First-principles data

formula  symmetry  case  functional  remark  result
hydroxylated anatase TiO2(001), with 4.7 terminal OH per nm², after adsorbing 0.8 HCl per nm²  -  1.28 nm² cell  r2SCAN+rVV10  a rebuilt layer, which a real surface needn't reach  energy of the slab's highest occupied electronic state, with the vacuum level at zero -7.60 eV; LUMO energy of the slab with respect to the vacuum level -4.90 eV
an extra Mo atom in hydrogenated amorphous carbon (a-C:H) with 36% H  -  Fermi level at mid-gap  r2SCAN+rVV10 on r2SCAN geometries  not checked against measurements; the glass is a bond-switching model; no lower charge was tried; an electronic state is unsure  stable charge state q 0.00 e
Pt(001)/P4mm-KNbO3(001)/Pt(001) junction in short circuit  -  17 cation planes thick, ending in KO, fcc Pt strained to fit the film, abrupt single-domain model  r2SCAN+rVV10  the same calculation in HSE06 missed its lab check  Schottky barrier for electrons ΦBn (P away from the contact) 1.28 eV; conduction-band offset from the electrode Fermi level (P toward the interface) 0.41 eV; p-type Schottky barrier with polarisation pointing away from the interface 0.70 eV; hole SBH at the interface on the head side of the polarization vector 1.57 eV
Ge dangling bond (backed by two Si and one Ge) with added F near the interface of SiO2 on relaxed Si0.25Ge0.75(001)  -  0.9 Å into the Si0.25Ge0.75 from interface 1  r²SCAN  one site in one model; shallow levels aren't counted; a lower structure may be missing  charge state stable throughout the band gap of Si0.25Ge0.75 0.00 e
InGaZnO4 quenched into the amorphous state at 3 K ps⁻¹  -  Ga atom (bonded to 4 O; 3.50 Å from the defect) at an O vacancy (charge +2; the missing O was bonded to 2 In, 1 Ga and 1 Zn; nearest metals In at 2.4 Å, In at 2.5 Å, Zn at 2.5 Å, Ga at 2.9 Å and Ga at 3.4 Å)  r²SCAN  such values missed their lab check; a learned potential made the glass  gallium-71 quadrupolar coupling C_Q 16.9 MHz; EFG asymmetry parameter η 0.26
gas-phase dissociation Ir(hfac)(C2H4) → Ir(hfac) + C2H4  -  hfac: hexafluoroacetylacetonato  PBE0-D3(BJ)//ωB97X-D3(BJ)  not checked against measurements  bond strength (BDE, 0 K) 2.58 eV
c-diindium trioxide  -  substitutional Ca impurity at the In site, charge +1, spin 1, on the In site with 6 O at a mean 2.18 Å, about Ci symmetry, nucleus: O with 2 In at 2.15 to 2.23 Å and 1 Ca at 2.37 Å, with the most spin, mean of 2 alike  HSE  a lower, rearranged state exists  integrated p spin density inside the atomic PAW sphere 0.617 electrons
bare monoclinic ZrO2(-111)  -  ordered monolayer of the alcohol C12H26O (R-OH → RO* + H*, R = dodecyl, H* on a surface anion), 4.51 molecules per nm², 2 per cell  r2SCAN+rVV10 on rev-vdW-DF2 geometries  not checked against measurements; protons moved, so the layer isn't quite the equation's product  average reaction energy per adsorbate (uncoated surface and gas as reference, negative = favourable) -2.36 eV
monoclinic hafnium(IV) oxide  P21/c  interstitial H atom next to a substitutional C impurity at the O site, on the O site with 4 Hf neighbours at a mean 2.20 Å, net spin 1 μB at charge -2 and 0 μB at charge -3  DD-r2SCAN  one charge is never the lowest (negative U); the pair isn't bound at some charges  generalized coordinate change ΔQ, charge states -2/-3 2.51 amu^½ Å; maximum ionic displacement between the -2 and -3 charge states 0.10 angstrom
the gas-phase dissociative electron attachment e⁻ + W(iPr)F5 → WF5⁻ + iPr  -  -  B2GP-PLYP-D3(BJ)//ωB97X-D3(BJ)  not checked against measurements  thermodynamic threshold energy at 0 K -0.33 eV
atomic O on NH2/NH-covered β-Si3N4(0001) (6.0 and 6.0 per square nanometre, respectively)  -  coverage 0.67 per nm²  HSE06-D3//r2SCAN+rVV10  not checked against measurements; at best metastable, as a reacted form is lower in r2SCAN+rVV10  E_slab+ads − E_slab − E_ads,free -2.25 eV; adsorption energy referenced to half a gas-phase O2 molecule 0.46 eV
amorphous 3:1:2 indium-gallium-zinc oxide  -  O atom (of a hydroxyl; neighbours In at 2.29 Å (which has 6 O), In at 2.32 Å (5 O), In at 2.37 Å (4 O); H at 0.977 Å; 0.98 Å from the defect) at interstitial H (charge -1; as a hydroxyl; nearest metals In at 2.7 Å, In at 2.8 Å, In at 2.8 Å, Ga at 2.9 Å and Zn at 3.3 Å)  r²SCAN  such values missed their lab check; a learned potential made the glass; it may ionize in a larger cell; metals trap two of the electrons, and in HSE06 such forms are almost never as stable as charge +1  oxygen-17 quadrupolar coupling C_Q -5.78 MHz; EFG asymmetry parameter η 0.24